Computed values

GGA-PBEsol predicts that Na2GeO3 (Cmc2_1) (remark: doubtful: it includes the strain energy of another functional's geometry) has a formation enthalpy of -1.81 eV atom⁻¹. DFT-LDA predicts that CoPtGeSi (Pmc2_1) (remark: doubtful: it includes the strain energy of another functional's geometry) has a formation enthalpy of -0.57 eV atom⁻¹. PET-MAD-S 1.6 (machine-learned potential) gives K3MgCd2F9 (P-3m1) a formation enthalpy of -3.01 eV atom⁻¹. GGA-PBE predicts that zinc-blende GaN (remark: doubtful: it includes the strain energy of another functional's geometry) has a formation enthalpy of -0.57 eV atom⁻¹. As measured, GaN (P63mc) has a formation enthalpy of -37.7 kcal/mol (standard heat of formation extracted from N2 equilibrium pressure curve, equilibrium N2 pressure). rev-vdW-DF2 gives a two-dimensional (2D) nanosheet of ordered GeS0.5Se0.5 (P2_1/m) (1-layer-thick film) a formation enthalpy of -0.19 eV atom⁻¹. revPBE predicts that YAl2InN4 (Pmmm) has a formation enthalpy of -0.67 eV atom⁻¹. PBEsol+D3(BJ) gives ordered Ga0.75Al0.25As (Cm) (remark: doubtful: it includes the strain energy of another functional's geometry) a formation enthalpy of -0.28 eV atom⁻¹. r²SCAN predicts that anti-bixbyite Be3P2 has a formation enthalpy of -0.31 eV atom⁻¹.